fluorite hafnium dioxide was studied in MACE-MPA-0+D3(BJ) (machine-learned potential), where its E − E(P21/c) equals 55.06 meV per atom.